DFT results

| Compound | Symmetry | Functional | rms thermal displacement of Cu atoms parallel to c at 298 K [Å] | Root-mean-square displacement of copper perpendicular to the c axis at 298 K [Å] | rms thermal displacement of Al atoms parallel to c at 298 K [Å] | Root-mean-square displacement of aluminum perpendicular to the c axis at 298 K [Å] | rms thermal displacement of O atoms parallel to c at 298 K [Å] | Root-mean-square displacement of oxygen perpendicular to the c axis at 298 K [Å] |
|---|---|---|---|---|---|---|---|---|
| CuAl₂O₄ | No. 141 | DFT (r2SCAN) | 0.146 | 0.064 | 0.060 | 0.063 | 0.065 | 0.064 |